At the DFT-HSE06 level, BaSr3Rh2H10 (Pmm2) shows a calculated energy gap of 1.0 eV.
According to r2SCAN+rVV10, a neutral vacancy on the Se sublattice (V_Se) (site 2 of 4) in CrPSe₄ (#2) (36-site supercell, all Δμ = 0 relative to the elemental phases) has a formation enthalpy of 1.0 eV.
According to LAK, a neutral vacancy on the Mg sublattice (V_Mg) (site 3 of 4) in CdMg₄Te₅ (#8) (30-site supercell, all Δμ = 0 relative to the elemental phases) (remark: doubtful: it includes the strain energy of another functional's geometry) has a formation enthalpy of 4.1 eV.
According to DFT-HSE06, a Bi dopant on a Pu site (Bi_Pu) in PuRb₂Cl₆ (#164) (with 16.7% bismuth) (remark: doubtful) has a calculated maximum gap around the Fermi energy of 2.477 eV and a calculated gap between the highest occupied and lowest unoccupied levels of 0.407 eV.
According to DFT-PBEsol, a (100)-oriented surface of Co₃Cr (#139) (3.5 Å thick) has a magnetic moment of 2.1 Bohr magnetons per atom.
At the MACE-MPA-0 (machine-learned potential) level, SnMg₄GeO₈ (#216) shows a G_VRH of 79.30 GPa, an aggregate Young's modulus Y (VRH) of 203.1 GPa, a maximum phonon frequency at Γ (simulation cell) of 727.0 1/cm, a ΔE_mix vs. Fd3̄m Mg₂GeO₄ and Fd3̄m Mg₂SnO₄ of 8.499 meV/atom, a ν_VRH of 0.281 and an isotropic aggregate VP of 7.647 km s⁻¹.
According to HSE12+SOC, a (100)-oriented surface of AlScGe (#12) (16.4 Å thick) has a calculated energy gap of 0.0 eV.
At the PET-OMAD-S (machine-learned potential) level, Ga3AlN3As (Pm) shows a G_VRH of 66.64 GPa, an aggregate Young's modulus Y (VRH) of 171.4 GPa, a ν_VRH of 0.286, a theoretical Vickers hardness (Hv, empirical model) of 10.06 GPa, an isotropic aggregate VP of 6.396 km s⁻¹ and a polycrystalline transverse sound velocity of 3.503 km s⁻¹.
At the DFT-PBEsol level, a neutral Ge-on-Si antisite (Ge_Si) (next to 3 C and 1 Ge) in Si₃C₂Ge (#21) (supercell of 24 atoms) shows a mean outward relaxation of the nearest neighbours around the defect of 0.072 Å and a max. displacement of host atoms of 0.085 Å.
At the DFT-PBEsol level, a (100)-oriented surface of InNi₂Np₂ (#127) (3.5 Å thick) (remark: not the ground state) shows a WF of 2.9 eV.
According to BEEF-vdW, ThCs₂I₂Br₄ (#139) (remark: doubtful) has a reciprocal of the direction-averaged inverse hole effective mass of 1.557 m0.
According to DFT-PBEsol, a P dopant on a N site (P_N) in Ti₃CAsN (#164) (sublattice concentration 1/8) has an energy of substitution of 2.8 eV.
At the DFT-HSE06 level, Al₅P₄Sb (#12) shows a calculated energy gap of 0.0 eV.
According to HISS, Mn₄Sc₄Si₃Ge (#6) has a DOS within ~0.4 eV of EF of 0.354 states/eV per atom, an electron spin polarization in an energy window around EF of -58.21 % and a maximum local spin moment of 4.197 Bohr magnetons.
According to r2SCAN+SOC, Mo₂Ta₂CN (#164) has a DOS within ~0.2 eV of EF of 0.526 states/eV per atom.
According to r2SCAN+D3(BJ), As₄Se₃SBr₄ (#8) has a reciprocal of the direction-averaged inverse hole effective mass of 1.131 m0 and a ΔE_mix vs. P21/m AsSBr and P21/m AsSeBr of 1.366 meV/atom.
According to DFT-PBEsol, Al₆As₅P (#8) has a calculated energy gap of 1.3 eV.
At the DFT-PBEsol level, a (001)-oriented surface of Sn₄Co (#142) (11.5 Å thick) shows a WF of 4.2 eV.
According to HSEsol+SOC, a (100)-oriented surface of Ti₂HfO (#65) (11.4 Å thick) (remark: doubtful: it includes the strain energy of another functional's geometry) has a γ_surf of 2.2 J m-2.
At the SevenNet-l3i5 (machine-learned potential) level, a neutral Co vacancy in Y2RhCoC (P4/mmm) (30-atom cell, from the pure elements) shows a formation enthalpy of 2.2 eV.
At the SCAN+rVV10 level, In₃Ni₂ (#164) shows a DOS within ~0.4 eV of EF of 0.330 states/eV per atom.
At the WC level, a thin film exposing the (001) face of diindium selenide (slab thickness of about 9 Å) shows a WF of 3.9 eV.
According to DFT-HSE06, AgRh3Ni5 (Fmm2) has a calculated energy gap of 0.0 eV.
At the DFT-HSE06 level, a (010)-oriented surface of Cu₅Sb (#12) (5.6 Å thick) shows a calculated energy gap of 0.0 eV.